Simulation summary

Si, Cr_i–B_Si center, charge 0, spin 5/2, about C3v symmetry, nucleus: Si with 4 Si at 2.34 to 2.46 Å and 1 Cr at 2.48 Å, 2.48 Å from the atom with the most spin, mean of 3 alike / HSE06 / Voronoi spin population of the atom 0.108 electrons / atomic s spin population ρs (PAW sphere) -0.004 electrons / site-projected net spin of p character (PAW sphere) 0.021 electrons / d-projected spin magnetization within the atom's PAW sphere 0.009 electrons
HfO2 (Pca21), vacancy of O next to a vacancy of O, charge -1, spin 1/2, on the O site with 4 Hf at a mean 2.18 Å and the O site with 4 Hf at a mean 2.18 Å, about C1 symmetry, nucleus: Hf with 6 O at 2.06 to 2.22 Å, 3.4 Å from the atom with the most spin / PBEsol on HSE06 geometries (remark: this charge is never the stable one; the electron may be partly the host's own) / Voronoi spin population of the atom 0.053 electrons
beta-Si3N4, point defect Pt_i, charge +1, spin 1/2, about Ci symmetry, nucleus: Si with 4 N at 1.71 to 1.77 Å, 2.84 Å from the atom with the most spin, mean of 2 alike / r2SCAN on HSE06 geometries / Voronoi spin population of the atom -0.001 electrons
4H-SiC (P63mc), B on C's site next to B on C's site, 4H polytype, charge -1, spin 1/2, on the quasi-cubic site of C and the quasi-cubic site of C, about Cs symmetry, nucleus: Si with 3 C at 1.88 to 1.91 Å and 1 B at 1.96 Å, 1.96 Å from the atom with the most spin, mean of 2 alike / DD-PBE0 on HSE06 geometries / Voronoi spin population of the atom 0.062 electrons
ZnGaInO4 (No. 10), point defect Os_Ga, Ga and Zn ordered in rows, charge +2, spin 1/2, about Cs symmetry, nucleus: Os with 5 O at 1.82 to 2.06 Å, part of the defect and with the most spin / PBEsol on HSE06 geometries / Voronoi spin population of the atom 0.628 electrons
zinc-blende Si0.5Ge0.5, point defect Cu_Si, an ordered alloy, charge -2, spin 1/2, about Cs symmetry, nucleus: Ge with 1 Cu at 2.32 Å and 3 Si at 2.37 to 2.42 Å, 3.72 Å from the atom with the most spin, mean of 2 alike / HSE06 / Voronoi spin population of the atom 0.061 electrons / atomic s spin population ρs (PAW sphere) 0.008 electrons / site-projected net spin of p character (PAW sphere) 0.029 electrons / d-projected spin magnetization within the atom's PAW sphere 0.002 electrons
α-quartz SiO2, point defect P_Si, charge 0, spin 1/2, about C2 symmetry, nucleus: Si with 4 O at 1.61 Å, 4.63 Å from the atom with the most spin / HSE06 (remark: this charge is never the stable one) / Voronoi spin population of the atom 0.000 electrons
Si2N2O (No. 36), point defect H_i, charge 0, spin 1/2, about Cs symmetry, nucleus: Si with 1 O at 1.62 Å and 3 N at 1.72 to 1.73 Å, 2.87 Å from the atom with the most spin, mean of 2 alike / PBEsol on HSE06 geometries (remark: this charge is never the stable one) / Voronoi spin population of the atom 0.000 electrons